First-principles data

compound, case, method, remark, result
monoclinic HfO₂(1̄11) hydroxylated to 2.3 bridged and 2.3 terminal OH groups/nm², "Cl atom (in C10H10ClHf; bonded to Hf, and to Hf of the surface) of the adsorbed product of the step O-H* + HfCp2Cl2 → O-Hf(C5H5)2Cl* + HCl, 0.76 nm⁻² coverage", HSE06 ΔSCF on r²SCAN+rVV10 geometries, not checked against measurements; the product may have lower forms, core-level Cl 2p3/2 binding-energy shift (relative to Cl bonded to Hf in gaseous HfCp2Cl2) -0.04 eV
bare (110)-oriented tungsten surface, "Cl atom (bonded to 3 W of the surface; one of 3 alike) of reacted Si2Cl6 (split into ClSi (on W), Cl2Si (on W) and 3 × Cl (on W)), 0.88 nm⁻² coverage", RPBE ΔSCF on r²SCAN+rVV10 geometries, not checked against measurements; other products may be lower, "core-level Cl 2p3/2 binding-energy shift (relative to Cl bonded to Si in gaseous Si2Cl6, after adding the adsorbate-free surface's work function) -2.00 eV"
"β-Si₃N₄(0001) (6.0 NH₂/nm², 6.0 NH/nm²)", "Cl atom (bonded to Ge; Cl-Ge 2.37 Å; one of 2 alike) of intact adsorbed GeCl4, 0.67 nm⁻² coverage", r²SCAN ΔSCF on r²SCAN+rVV10 geometries, not checked against measurements; a bond of the surface opens, core-level Cl 2p3/2 binding-energy shift (relative to Cl bonded to Ge in gaseous GeCl4) -4.94 eV; initial-state part of the Cl 2p3/2 shift (relative to Cl bonded to Ge in gaseous GeCl4) -3.67 eV; final-state (screening) part of the Cl 2p3/2 shift (relative to Cl bonded to Ge in gaseous GeCl4) -1.27 eV
clean NiSi(010) surface (indexed in Pnma with b as the shortest axis), "Cl atom (bonded to Ti, and to Ni of the surface) of intact adsorbed TiCl4, 0.89 nm⁻² coverage", PBEsol ΔSCF on r²SCAN+rVV10 geometries, "not checked against measurements; the thin slab distorts; the surface is metastable, as it has a lower form; may be in another magnetic state; at best metastable, as a reacted form is lower", "core-level Cl 2p3/2 binding-energy shift (relative to Cl bonded to Ti in gaseous TiCl4, after adding the adsorbate-free surface's work function) -2.68 eV"
"Si(100)-(2×1), with one H on each dimer atom", "Cl atom (in BCl2; bonded to B; one of 2 alike) of the adsorbed product of the step Si-H* + BCl3 → Si-BCl2* + HCl, coverage 0.85 per nm²", HSE06 ΔSCF on r²SCAN+rVV10 geometries, not checked against measurements; the product may have lower forms, core-level Cl 2p3/2 binding-energy shift (relative to Cl bonded to B in gaseous BCl3) -2.16 eV
bare Ru(0001), "Cl atom (in BCl2; bonded to B, and to Ru of the surface; one of 2 alike) of the adsorbed product of the step BCl3 → BCl2* + Cl*, coverage 0.99 per nm²", RPBE ΔSCF on r²SCAN+rVV10 geometries, not checked against measurements; the product may have lower forms, "core-level Cl 2p3/2 binding-energy shift (relative to Cl bonded to B in gaseous BCl3, after adding the adsorbate-free surface's work function) -2.77 eV"
"bare, unpassivated (0001) surface of the α polymorph of Al₂O₃", "Cl atom (in BCl2; bonded to B, and to Al of the surface; one of 2 alike) of reacted BCl3 (split into BCl2 (on Al and O) and Cl (on Al)), 0.73 nm⁻² coverage", r²SCAN ΔSCF on r²SCAN+rVV10 geometries, not checked against measurements; other products may be lower, core-level Cl 2p3/2 binding-energy shift (relative to Cl bonded to B in gaseous BCl3) -1.96 eV; initial-state part of the Cl 2p3/2 shift (relative to Cl bonded to B in gaseous BCl3) -0.62 eV; final-state (screening) part of the Cl 2p3/2 shift (relative to Cl bonded to B in gaseous BCl3) -1.34 eV
Mo(110) slab with a p(2×1) array of O adatoms in threefold-coordinated hollows (½ monolayer), "Cl atom (bonded to Mo; Cl-Mo 2.26 Å) of intact adsorbed MoCl5, 0.89 nm⁻² coverage", r²SCAN ΔSCF on r²SCAN+rVV10 geometries, "not checked against measurements; partly dissociated, with a bond stretched by over 18%; at best metastable, as a reacted form is lower; a charge-transfer final state, so the main line may lie higher", "core-level Cl 2p3/2 binding-energy shift (relative to Cl bonded to H in gaseous HCl, after adding the adsorbate-free surface's work function) -4.31 eV; final-state (screening) part of the Cl 2p3/2 shift (relative to Cl bonded to H in gaseous HCl, after adding the adsorbate-free surface's work function) -3.97 eV"
bare Cu(111), "Cl atom (in CH3Cl2Si; bonded to Si, and to Cu of the surface) of reacted SiMeCl3 (split into CH3Cl2Si (on Cu) and Cl (on Cu)), coverage 1.14 per nm²", r²SCAN ΔSCF on r²SCAN+rVV10 geometries, not checked against measurements; other products may be lower, "core-level Cl 2p3/2 binding-energy shift (relative to Cl bonded to Si in gaseous SiMeCl3, after adding the adsorbate-free surface's work function) -2.44 eV; initial-state part of the Cl 2p3/2 shift (relative to Cl bonded to Si in gaseous SiMeCl3, after adding the adsorbate-free surface's work function) 0.30 eV; final-state (screening) part of the Cl 2p3/2 shift (relative to Cl bonded to Si in gaseous SiMeCl3, after adding the adsorbate-free surface's work function) -2.74 eV"
clean (101) face of TiO₂ in the anatase structure, "Cl atom (bonded to Ti of the surface) of the adsorbed product of the step HfCl4 → HfCl3* + Cl*, 0.86 nm⁻² coverage", PBEsol ΔSCF on r²SCAN+rVV10 geometries, not checked against measurements; the product may have lower forms, core-level Cl 2p3/2 binding-energy shift (relative to Cl bonded to Hf in gaseous HfCl4) -2.91 eV
OH-terminated α-cristobalite SiO₂(101) bearing 4.9 single Si–OH groups per square nanometer, "Cl atom (in C2H5Cl3Mo; bonded to Mo; one of 2 alike) of the adsorbed product of the step O-MoCl4* + BEt3 → O-MoEtCl3* + BEt2Cl (earlier: MoCl5 binds at O-H and loses Cl as HCl), 0.61 nm⁻² coverage", PBEsol ΔSCF on r²SCAN+rVV10 geometries, not checked against measurements; the product may have lower forms, core-level Cl 2p3/2 binding-energy shift (relative to Cl bonded to H in gaseous HCl) -2.59 eV
clean AlN(101̄0) surface, "Cl atom (bonded to Ti, and to Al of the surface; one of 4 alike) of intact adsorbed TiCl4, 1.08 nm⁻² coverage", r²SCAN ΔSCF on r²SCAN+rVV10 geometries, "not checked against measurements; partly dissociated, with a bond stretched by over 18%", core-level Cl 2p3/2 binding-energy shift (relative to Cl bonded to Ti in gaseous TiCl4) -1.98 eV; initial-state part of the Cl 2p3/2 shift (relative to Cl bonded to Ti in gaseous TiCl4) -0.85 eV; final-state (screening) part of the Cl 2p3/2 shift (relative to Cl bonded to Ti in gaseous TiCl4) -1.13 eV
clean (010) surface of β-Ga₂O₃, "Cl atom (bonded to 2 Ga of the surface) of the adsorbed product of the step MoO2Cl2 → MoO2Cl* + Cl*, 0.73 nm⁻² coverage", r²SCAN ΔSCF on r²SCAN+rVV10 geometries, "not checked against measurements; the surface is metastable, as it has a lower form; the product may have lower forms", core-level Cl 2p3/2 binding-energy shift (relative to Cl bonded to Mo in gaseous MoO2Cl2) -1.10 eV; initial-state part of the Cl 2p3/2 shift (relative to Cl bonded to Mo in gaseous MoO2Cl2) 0.13 eV; final-state (screening) part of the Cl 2p3/2 shift (relative to Cl bonded to Mo in gaseous MoO2Cl2) -1.23 eV
bare amorphous InGaZnO4, "Cl atom (bonded to In, and to Zn of the surface) of intact adsorbed InCl3, coverage 0.86 per nm²", r²SCAN ΔSCF on r²SCAN+rVV10 geometries, "not checked against measurements; one small patch, and a learned potential made the glass", core-level Cl 2p3/2 binding-energy shift (relative to Cl bonded to In in gaseous InCl3) -1.17 eV; initial-state part of the Cl 2p3/2 shift (relative to Cl bonded to In in gaseous InCl3) 0.16 eV; final-state (screening) part of the Cl 2p3/2 shift (relative to Cl bonded to In in gaseous InCl3) -1.33 eV
bare (111)-oriented iridium surface, "Cl atom (bonded to 3 Ir of the surface) of reacted SiCl4 (split into Cl3Si (on Ir) and Cl (on Ir)), 0.98 nm⁻² coverage", RPBE ΔSCF on r²SCAN+rVV10 geometries, not checked against measurements; other products may be lower, "core-level Cl 2p3/2 binding-energy shift (relative to Cl bonded to Si in gaseous SiCl4, after adding the adsorbate-free surface's work function) -2.42 eV"
clean RuAl(110) surface, "Cl atom (bonded to Al and 2 Ru of the surface) of reacted TiCl4 (split into Cl3Ti (on Al and Ru) and Cl (on Al and Ru)), 1.00 nm⁻² coverage", RPBE ΔSCF on r²SCAN+rVV10 geometries, not checked against measurements; other products may be lower, "core-level Cl 2p3/2 binding-energy shift (relative to Cl bonded to Ti in gaseous TiCl4, after adding the adsorbate-free surface's work function) -2.44 eV"
pristine (001) facet of C54-type TiSi₂, "Cl atom (bonded to Ti of the surface) of reacted SiCl4 (split into Cl3Si (on Si and Ti) and Cl (on Ti)), 0.64 nm⁻² coverage", PBEsol ΔSCF on r²SCAN+rVV10 geometries, "not checked against measurements; the thin slab distorts; the surface is metastable, as it has a lower form; other products may be lower", "core-level Cl 2p3/2 binding-energy shift (relative to Cl bonded to Si in gaseous SiCl4, after adding the adsorbate-free surface's work function) -4.72 eV"
bare (111)-oriented rhodium surface, "Cl atom (bonded to 3 Rh of the surface) of adsorbed atomic Cl, 1.01 nm⁻² coverage", r²SCAN ΔSCF on r²SCAN+rVV10 geometries, not checked against measurements, "core-level Cl 2p3/2 binding-energy shift (relative to Cl bonded to H in gaseous HCl, after adding the adsorbate-free surface's work function) -3.61 eV; initial-state part of the Cl 2p3/2 shift (relative to Cl bonded to H in gaseous HCl, after adding the adsorbate-free surface's work function) 1.04 eV; final-state (screening) part of the Cl 2p3/2 shift (relative to Cl bonded to H in gaseous HCl, after adding the adsorbate-free surface's work function) -4.65 eV"
"ZrO₂(1̄11) (monoclinic, clean surface)", "Cl atom (bonded to Hf, and to 2 Zr of the surface) of intact adsorbed HfCl4, 0.75 nm⁻² coverage", PBEsol ΔSCF on r²SCAN+rVV10 geometries, "not checked against measurements; partly dissociated, with a bond stretched by over 18%", core-level Cl 2p3/2 binding-energy shift (relative to Cl bonded to Hf in gaseous HfCl4) -2.48 eV
bare TiN(100), "Cl atom (bonded to Ti of the surface) of reacted SiHCl3 (split into Cl2HSi (on Ti) and Cl (on Ti)), coverage 0.86 per nm²", PBEsol ΔSCF on r²SCAN+rVV10 geometries, not checked against measurements; other products may be lower, "core-level Cl 2p3/2 binding-energy shift (relative to Cl bonded to Si in gaseous SiHCl3, after adding the adsorbate-free surface's work function) -5.69 eV"
bare NiAl(110), "Cl atom (bonded to Al) of intact adsorbed AlCl3, coverage 1.08 per nm²", PBEsol ΔSCF on r²SCAN+rVV10 geometries, not checked against measurements, "core-level Cl 2p3/2 binding-energy shift (relative to Cl bonded to Al in gaseous AlCl3, after adding the adsorbate-free surface's work function) -3.08 eV"